Computed values

amorphous Ga2O3, O vacancy (charge +1; the missing O was bonded to 2 Ga; nearest metals Ga at 1.7 Å, Ga at 1.9 Å, Ga at 3.0 Å, Ga at 3.5 Å and Ga at 3.6 Å) | HSE06 on r2SCAN geometries (remark: not checked against measurements; a learned potential made the glass; this form is never the stable one in HSE06) | standard deviation of the whole ESR pattern from In, Ga and H hyperfine splittings: 119.8 mT | standard deviation of the whole ESR pattern from In, Ga and H hyperfine splittings (without the nucleus that adds most): 5.3 mT | participation ratio of the spin (as a share of a cell of about 180 atoms): 0.023